formula & space group & case & theory & E_surf [J/m2] \\
\hline
Cu₄Zr₃Te₆(001) & C2/m, monoclinic & - & r2SCAN+rVV10 & 0.2 \\
beta-iron monoboride(210) & - & - & DFT (r2SCAN) & 2.2 \\
Ag₄₇SbS₂₄(001) & Amm2, orthorhombic & - & DFT (r2SCAN) & 0.3 \\
Sb(BF4)F4 & Cmcm & (120) surface & r2SCAN+rVV10 & 0.1 \\
RbLa2InGeTe2 & P63/mmc & (0001) surface & r2SCAN+rVV10 & 0.5 \\
Pt₂AgCd(10-14) & R-3m, rhombohedral & - & r2SCAN+rVV10 & 1.2 \\
calcium zinc oxysulfide(11-20) & P6₃mc, hexagonal & - & DFT (r2SCAN) & 0.8 \\
YScSe₃(001) & Fddd, orthorhombic & - & r2SCAN+rVV10 & 0.7 \\
La₃BN₃(100) & P4/mmm, tetragonal & - & DFT (PBEsol) & 1.0 \\
Sr2Cu2ThS5 & C2/m & (100) surface & DFT (r2SCAN) & 0.5 \\
Al₂V₄O₉(01-12) & P-3c1, trigonal & - & DFT (r2SCAN) & 1.4 \\
Ba16Pt8O23Se & Amm2 & (110) surface & DFT (r2SCAN) & 1.6 \\
magnesium sulfide(110) & P4, tetragonal & - & DFT (r2SCAN) & 0.6 \\
Ir2HfIn & Fm-3m & (210) surface & DFT (PBEsol) & 1.9 \\
Zr₅C₃S₂(01-15) & R-3m, rhombohedral & - & DFT (r2SCAN) & 2.0 \\
Si2S3Cl2 & C2/m & (001) surface & r2SCAN+rVV10 & 0.1 \\